Crystal, System, Functional, Remark, XPS chemical shift of Hf 4f7/2 from the substrate component [eV], Initial-state Hf 4f7/2 chemical shift referenced to the substrate signal [eV], Core-hole screening contribution to the Hf 4f7/2 BE shift relative to the substrate signal [eV]
bare (001) surface of monoclinic HfO₂, "surface Hf atom (bonded to 4 O, and to 2 Cl of the adsorbate; 0.8 Å below the adsorbate-free surface's top heavy atom) beside intact adsorbed HfCl4, surface coverage 0.95 nm⁻²", r²SCAN ΔSCF on r²SCAN+rVV10 geometries, "its lab check passed, but had no case like this; the surface is metastable, as it has a lower form; partly dissociated, with a bond stretched by over 18%; a bond of the surface opens; less sure for a transition metal in a compound", 0.29, 0.20, 0.09